DFT results

At the r²SCAN+rVV10 level, the Hf (10-10)/MoSe2 monolayer contact shows a work of separation without relaxation of 1.77 J m-2, an interlayer distance of 2.17 angstrom, a work function Φ of the contact of 3.94 eV and a sheet-induced vacuum level shift of 0.538 eV.
According to r²SCAN+rVV10 with HSE06 band edges, Dy2O3 (110) covered by RbDyO2 (10-14) (remark: 4f levels left out) has a valence band step from Dy2O3 to RbDyO2 of 0.212 eV and a conduction band step from Dy2O3 to RbDyO2 of -0.243 eV.
According to r²SCAN+rVV10, FeCo (110)/SiC2N4 (110) (remark: this method failed a lab check: work of separation) has an ideal work of separation (W_sep) of 0.978 J m-2.
At the r²SCAN+rVV10 with HSE06 band edges level, the NbS2/MoSi2N4 monolayer contact (remark: this method failed a lab check: a barrier's change between two contacts, against spectra) shows an n-type barrier height of 1.97 eV and a p-type barrier height of 0.404 eV.
According to r²SCAN+rVV10, Ag (100)/La2O2S (0001) (remark: this method failed a lab check: work of separation) has an ideal work of separation (W_sep) of 0.754 J m-2.
According to r²SCAN, Mo4Ga2N in P4/mmm has a largest local moment of 0.69 Bohr magnetons, a magnetic polarization J of 0.00 T, a magnitude of the spin polarization at the Fermi level of 0.00 % and an E(lowest non-FM order) − E(FM) of -14 meV per magnetic atom.
According to r²SCAN+rVV10, P6/mmm TaB2(0001) on P63mc GaN(10-10) has a shortest distance across the interface of 2.07 angstrom and an interface dipole of 0.553 eV.
At the r²SCAN+rVV10 with HSE06 band edges level, BaSrTi2O6 (110) [perovskite (100)] covered by orthorhombic SrZrO3 (010) shows a valence band step from BaSrTi2O6 to SrZrO3 of -0.479 eV and a conduction band step from BaSrTi2O6 to SrZrO3 of 1.52 eV.
At the r²SCAN+rVV10 level, Ru(0001) on Al2O3(11−20) (corundum structure) shows an interfacial distance of 1.83 angstrom.
According to r²SCAN with HSE06 band edges, the InGaP2 (110)/Ru interface (remark: this method failed a lab check: a barrier's change between two contacts on one III–V crystal; this method failed a lab check: a barrier's change between two nitrides or other such compounds on Si or Ge) has an n-type barrier height of 0.508 eV and a p-type barrier height of 1.23 eV.
At the r²SCAN level, TiTaC in P-3m1 shows a theoretical density of 9.87 g cm⁻³, a decomposition energy (negative if stable) of 26 meV/atom, an E_coh of 7.46 eV per atom and a density of states at the Fermi level of 0.52 per eV per atom.
According to r²SCAN+rVV10, Pb2OClF (001)/Cs2S3 (110) has an ideal work of separation (W_sep) of 0.450 J m-2, a shortest distance across the interface of 2.84 angstrom and an interface dipole of 1.13 eV.